Calculated properties

The reaction Zn-O + H2 → Zn-H + H-O of one molecule with one Zn-O bond in a-InGaZnO₄ (one 2.05 Å bond taken as typical, Zn (attacked, 5 O neighbours) and O (leaving, 2 In and 2 Zn neighbours at 94°, 101° and 118° to the bond), bare site before the molecule comes) was studied in r2SCAN+rVV10 (remark: a learned potential made the glass), where its Bader charge on Zn at the site of attack equals 1.33 e and its QTAIM charge of the leaving O atom equals -1.25 e. The reaction Zn-O + H2 → Zn-H + H-O of one molecule with one Zn-O bond in a-Zn₂SiO₄ (at one 1.94 Å bond picked as typical, with the attacked Zn bonded to 4 O, and the leaving O to 1 Si and 2 Zn at angles of 101° and 134° to the bond, before the molecule comes) was studied in r2SCAN+rVV10 (remark: a learned potential made the glass), where its Bader charge on Zn at the site of attack equals 1.35 e and its QTAIM charge of the leaving O atom equals -1.47 e.